{"compound": "Mg2SSe", "space_group": "#123", "method": "r²SCAN", "ΔH_f [eV atom⁻¹]": -1.55}
{"compound": "Zn2SeTe", "space_group": "P3m1", "system": "(11-20) surface, 4.2 Å film", "method": "HSE06@PBE", "valence band maximum below the vacuum level [eV]": 6.41}
{"compound": "Sc6In2CN", "space_group": "#225", "method": "r²SCAN", "average DOS within approximately ±0.4 eV of the Fermi level [states/eV per atom]": 0.319, "Hill shear modulus [GPa]": 89.58, "Young's modulus (Voigt–Reuss–Hill average) [GPa]": 210.8, "frequency of the highest optical mode at Γ in the computed cell [cm⁻¹]": 526.6, "mixing energy relative to Sc3InN and Sc3InC in the Pm-3m structure [meV/atom]": -9.395}
{"compound": "BaPt2S3", "space_group": "#92", "system": "neutral vacant Ba site (Va_Ba), 24 atoms/cell", "method": "GGA-PBE", "avg. 1NN radial relaxation around the defect (+ outward, − inward) [angstrom]": 0.013, "largest atomic shift in the host crystal [angstrom]": 0.294}
{"compound": "In2AlGaSSe3", "space_group": "#156", "method": "r²SCAN+D3(BJ)", "remark": "doubtful: the cell and its end members may not have kept one structure", "mixing energy relative to In2Ga2SSe3 and In2Al2SSe3 in the P3m1 structure [meV/atom]": -10.39}
{"compound": "KSnP", "space_group": "#186", "system": "neutral vacant K site (Va_K), 24-atom supercell, referenced to the pure elements", "method": "PET-OMat-S (machine-learned potential)", "formation energy [eV]": 1.24}
{"compound": "Al2AsSb", "space_group": "Cm", "system": "Ge substituting for Al (site 5 of 6), 8.33% Ge", "method": "r²SCAN", "computed largest eigenvalue gap in the neighborhood of the Fermi level [eV]": 0.361, "computed HOMO-LUMO energy gap ΔE_HL [eV]": 0.000}
{"compound": "HfNb3C4", "space_group": "#166", "system": "substitutional Y on the Hf site (Y_Hf), substitution level 1/4", "method": "MACE-MPA-0 (machine-learned potential)", "ΔE_sub [eV]": 1.68}